{"formula": "Nb1 Si2", "sg": "#180", "case": "P trapped at a vacancy of Si, P with 5 Nb and 7 Si neighbors", "xc": "DFT (r2SCAN)", "remark": "not checked against measurements", "vacancy trapping energy of interstitial phosphorus neglecting zero-point energy (positive when trapping is favorable) [eV]": 5.55, "E_bind(P_i–vacancy) incl. ZPE (attraction positive) [eV]": 5.56}
{"formula": "O2 Ru1", "sg": "#136", "case": "P trapped at a vacancy of O, P coordination: 3 O, host Ru off-site", "xc": "PBEsol on rescaled r²SCAN geometries", "remark": "not checked against measurements; run without spin, though r2SCAN would give the crystal moments", "vacancy trapping energy of interstitial phosphorus neglecting zero-point energy (positive when trapping is favorable) [eV]": 2.05, "P–vacancy binding energy (relative to interstitial P, positive for attraction, with r2SCAN ZPE correction) [eV]": 2.06}